First-principles data

aqueous cleavage of the Si-O bond of Si(OH)3-OSO2OH (a cluster model of SiO2 in sulfuric acid) by OH⁻ with N(CH3)4⁺, 3 extra explicit H2O, [preassociated etchant] = 1 M, associative mechanism by ωB97M-V/SMD//B3LYP-D4 (remark: this method missed its lab check; no saddle was found, so a constrained structure stands in for it) -> electronic energy of TS2 (Si-O bond cleavage and H transfer) relative to the separated reactants -190.9 kJ/mol
the aqueous cleavage of the Si-O bond of Si(OH)F2-OH by HF2⁻, 3 further explicit waters, etchant at 1 mol/L, associative path by ωB97M-V/SMD//B3LYP-D4 (remark: this method missed its lab check) -> electronic energy ΔE of the second TS (transfer of 2 H) measured from the separated reactants -43.2 kJ/mol, electronic energy of INT3 (adduct) relative to the separated reactants -64.2 kJ/mol